Computed values

Compound & Space group & Method & Result \\
\hline
K2PaIr3O12 & C2 & DFT (r2SCAN) & electrons per atom (filled shells, Ir 5d) 6.1; band centre from the Fermi level (filled shells, Ir 5d) -5.05 eV; electrons per atom (filled shells, O 2p) 4.8; band centre from the Fermi level (filled shells, O 2p) -3.56 eV \\
BaAc$_2$BeS$_5$ & I4/mcm, #140 & DFT (r2SCAN) & band centre from the valence band top (filled shells, S 3p) -1.73 eV \\